monoclinic LaVOSe2 [C2/m, no. 12]
functional: HSE06
hole effective mass along the heaviest direction: 3.4 m_0
valence-band density-of-states effective mass: 0.55 m_0
300 K effective density of valence-band states N_V: 1e+19 cm⁻³

monoclinic Bi4GeS7 [Cm, no. 8]
functional: HSE06+SOC
hole effective mass along the heaviest direction: 2.0 m_0
valence-band density-of-states effective mass: 2.0 m_0
300 K effective density of valence-band states N_V: 7e+19 cm⁻³

Cu2ZnSnTe2Se2 [C2]
functional: HSE06+SOC
hole effective mass along the heaviest direction: 0.82 m_0
valence-band density-of-states effective mass: 0.48 m_0
300 K effective density of valence-band states N_V: 8.4e+18 cm⁻³

Cu2ZnGeTe4 [I-4]
functional: HSE06+SOC
hole effective mass along the heaviest direction: 0.38 m_0
valence-band density-of-states effective mass: 0.48 m_0
300 K effective density of valence-band states N_V: 8.2e+18 cm⁻³

RhSb2 [P21/c]
functional: HSE06+SOC
hole effective mass along the heaviest direction: 0.69 m_0
valence-band density-of-states effective mass: 0.62 m_0
300 K effective density of valence-band states N_V: 1.2e+19 cm⁻³

2H-Ge
functional: HSE06+SOC
hole effective mass along the heaviest direction: 0.59 m_0
valence-band density-of-states effective mass: 0.18 m_0
300 K effective density of valence-band states N_V: 2e+18 cm⁻³
measured: Ge (Fd-3m): hole mass 0.28 m_e (298 K)

orthorhombic Cu2SnSeS2 [Cmc2_1, no. 36]
functional: HSE06+SOC
hole effective mass along the heaviest direction: 2.0 m_0
valence-band density-of-states effective mass: 0.95 m_0
300 K effective density of valence-band states N_V: 2.3e+19 cm⁻³

monoclinic BaCuN [C2/c, no. 15]
functional: HSE06+SOC
hole effective mass along the heaviest direction: 1.8 m_0
valence-band density-of-states effective mass: 1.2 m_0
300 K effective density of valence-band states N_V: 3.5e+19 cm⁻³